Computed values

formula, space group, system, theory, remark, result, experimental value
amorphous Zn0.8Si0.2O1.2 on GaN, -, -, r2SCAN with hybrid band edges, a learned potential made the glass; this method failed a lab check: barrier for electrons, conduction band offset of the insulator with respect to the semiconductor 0.420 eV, -
MgAg(111) [Pm-3m] on a BaSi2O5(100) [Pnma] substrate, -, -, r2SCAN+rVV10, -, minimum atom–atom distance between film and substrate 1.97 Å; dipole-induced potential shift at the interface 2.88 eV, -
MoN, P63/mmc, (10-10) surface, r2SCAN, -, work function Φ 4.82 eV, MoN (phase not stated): work function = 5.33 eV (capacitor top electrode material)
Im-3m Mo(110) on Fd-3m C(110), -, -, r2SCAN+rVV10 with HSE06 band edges, this method failed a lab check: a barrier's change between two metals on one substrate, electron injection barrier 4.29 eV; hole injection barrier 1.01 eV, -
"YP(100) [Fm-3m] on a TiGa3(001) [I4/mmm] substrate, lattice match 2", -, -, r2SCAN+rVV10, -, work per unit area to separate the interface into two free surfaces 1.58 J/m^2; minimum atom–atom distance between film and substrate 2.38 Å; contact potential difference V_CPD -0.295 eV, -
Hf5Sn4, P63/mcm, -, r2SCAN, -, cell volume per atom 21.6 Å³ per atom, -
ZnTiO3(0001) [R-3] on a CaCO3(0001) [R-3c] substrate, -, -, r2SCAN+rVV10, -, work per unit area to separate the interface into two free surfaces 1.24 J/m^2; minimum atom–atom distance between film and substrate 2.08 Å; dipole-induced potential shift at the interface 1.73 eV, -
GaN(110) [F-43m] on a VFeSb(110) [F-43m] substrate, -, -, r2SCAN+rVV10, -, work per unit area to separate the interface into two free surfaces 2.13 J/m^2; minimum atom–atom distance between film and substrate 1.97 Å; dipole-induced potential shift at the interface 0.299 eV, -
LaTe(100) [Fm-3m]/MgF2(100) [P4_2/mnm] contact, -, -, r2SCAN+rVV10 with HSE06 band edges, this method failed a lab check: a barrier's change between two metals on one substrate, electron injection barrier 1.21 eV; hole injection barrier 8.42 eV, -
CrB(010) [Cmcm] on an YSb(100) [Fm-3m] substrate, -, -, r2SCAN+rVV10, -, work per unit area to separate the interface into two free surfaces 2.47 J/m^2; minimum atom–atom distance between film and substrate 2.63 Å; contact potential difference V_CPD 0.148 eV, -
Pnma NiSi(001) on I-42m Cu2HgGeS4(103), -, -, r2SCAN+rVV10 with HSE06 band edges, this method failed a lab check: a barrier's change between two metals on one substrate, electron injection barrier 0.216 eV; hole injection barrier 0.868 eV, -
P63/mmc MgMoN2(0001) on Fddd Ag2SO4(001), -, -, r2SCAN+rVV10 with HSE06 band edges, -, valence band offset of the film with respect to the substrate 2.08 eV; conduction band offset of the film with respect to the substrate 0.195 eV, -
BaCu2S2(001) [Pnma] on a Te2O5(100) [P2_1] substrate, -, -, r2SCAN+rVV10, -, work per unit area to separate the interface into two free surfaces 1.54 J/m^2; minimum atom–atom distance between film and substrate 1.64 Å; dipole-induced potential shift at the interface -4.72 eV, -
InAs(110) [F-43m]/Bi2O2Te(103) [I4/mmm], -, -, r2SCAN+rVV10 with HSE06 band edges, -, valence band offset of the film with respect to the substrate -0.208 eV; conduction band offset of the film with respect to the substrate -0.118 eV, -
Ti(10-10) [P6_3/mmc] on a BeO(11-20) [P6_3mc] substrate, -, -, r2SCAN+rVV10, -, minimum atom–atom distance between film and substrate 2.06 Å; dipole-induced potential shift at the interface 0.663 eV, -
B2AsP, I-42d, -, derived from HSE06 and from an estimate of the branch point (r2SCAN+rVV10), -, shifted branch-point energy relative to the valence band maximum 0.298 eV, -
Co2Si(101) [Pnma] on a Nb5Se4(110) [I4/m] substrate, -, -, r2SCAN+rVV10, -, work per unit area to separate the interface into two free surfaces 2.47 J/m^2; minimum atom–atom distance between film and substrate 2.25 Å; contact potential difference V_CPD 1.15 eV, -
double-layer Nb2CuSe4, -, -, r2SCAN+rVV10, this method failed a lab check: work of separation, energy per unit area required to separate the layers 0.401 J/m^2, -
CrSb(10-10) [P6_3/mmc]/PbS(100) [Fm-3m] contact, -, -, r2SCAN+rVV10 with HSE06 band edges, this method failed a lab check: a barrier's change between two metals on one substrate, hole injection barrier 0.476 eV, -
Sb(0001) [R-3m] on a ZrN(100) [Fm-3m] substrate, -, -, r2SCAN+rVV10, -, work per unit area to separate the interface into two free surfaces 0.967 J/m^2; minimum atom–atom distance between film and substrate 3.02 Å; contact potential difference V_CPD 2.00 eV, -
CoAl(110)/Sr-ended SrZrO3(101) stack, -, -, r2SCAN+rVV10, -, interface distance d_int 2.36 Å, -
"DyH2(111) [Fm-3m] on a Si(110) [Fd-3m] substrate, lattice match 2", -, -, r2SCAN+rVV10, -, minimum atom–atom distance between film and substrate 2.79 Å; dipole-induced potential shift at the interface -2.15 eV, -
LaP(100) [Fm-3m]/Ge(100) [Fd-3m], -, -, r2SCAN+rVV10 with HSE06 band edges, -, valence band offset of the film with respect to the substrate -0.838 eV; conduction band offset of the film with respect to the substrate -1.43 eV, -
P63mc GaN(11-20) on Fd-3m MgAl2O4(111), -, -, r2SCAN+rVV10 with HSE06 band edges, -, valence band offset of the film with respect to the substrate 0.856 eV; conduction band offset of the film with respect to the substrate -3.21 eV, -
Hf5Te4(110) [I4/m] on an AlGaN2(100) [Pmc2_1] [wurtzite (11-20)] substrate, -, -, r2SCAN+rVV10, this method failed a lab check: work of separation, work per unit area to separate the interface into two free surfaces 1.43 J/m^2, -
(100)-oriented YCoSi2 surface, Cmcm, no spin, r2SCAN, -, surface energy per unit area 1.77 J/m^2, -
"Ti3Al(0001) [P6_3/mmc] on a MoSi2(110) [I4/mmm] substrate, lattice match 4", -, -, r2SCAN+rVV10, -, work per unit area to separate the interface into two free surfaces 4.26 J/m^2; minimum atom–atom distance between film and substrate 2.47 Å; contact potential difference V_CPD -0.0371 eV, -
In0.6875Ga0.3125As–Cd0.0625Mg0.9375Se heterointerface (substrate: Cd0.0625Mg0.9375Se(110)), -, -, HSE06 + spin-orbit coupling, this method failed a lab check: barrier for electrons, conduction band offset of the second layer with respect to the first layer 1.07 eV, -
Cu(111)/β-gallia-structured Ga2O3(100) stack, -, -, r2SCAN+rVV10 with HSE06 band edges, -, electron injection barrier 0.614 eV, "Cu on Ga2O3 (β): Schottky barrier for electrons = 1.13 eV (n-type, doping 5-8E18 per cm3, e-beam evaporated contact, ideality factor 1.53, I-V)"
"Pt(111) [Fm-3m]/Na3As(0001) [P6_3/mmc] contact, lattice match 2", -, -, r2SCAN+rVV10 with HSE06 band edges, this method failed a lab check: a barrier's change between two metals on one substrate, electron injection barrier -0.0492 eV; hole injection barrier 0.766 eV, -
P42/mnm IrO2(100) on Fm-3m Rh2P(110), -, -, r2SCAN+rVV10, -, work per unit area to separate the interface into two free surfaces 2.31 J/m^2; minimum atom–atom distance between film and substrate 1.70 Å; contact potential difference V_CPD 1.33 eV, -
Os(0001)/polar orthorhombic hafnia-structured ZrO2(110) stack, -, -, r2SCAN+rVV10, -, interface distance d_int 2.08 Å, -